formula  symmetry  case  theory  negative of the reaction energy for F₂ uptake [eV per molecule]  first-step gravimetric F₂ capacity [%]  negative of the reaction energy for N₂ uptake [eV per molecule]  first-step gravimetric N₂ capacity [%]  negative of the reaction energy for O₂ uptake [eV per molecule]  first-step gravimetric O₂ capacity [%]
Sc2SnSb  Cmcm  species: F2 N2 O2  DFT-r2SCAN  10.44  8.6  6.00  2.1  11.04  3.6